Simulation summary

crystal  space group  system  theory  remark  axial ⁶¹Ni hyperfine coupling b (A∥ = a + 2b) [MHz]
α-aluminium oxide  R-3c, rhombohedral  Ni at an interstitial site, charge +1, spin 1/2, about Ci symmetry, nucleus: Ni with 6 O at 2.01 to 2.13 Å and 2 Al at 2.18 Å, part of the defect and with the most spin  PBEsol on HSE06 geometries  transition-metal guests' couplings missed their lab check; the orbital term is left out, and may be large  85.1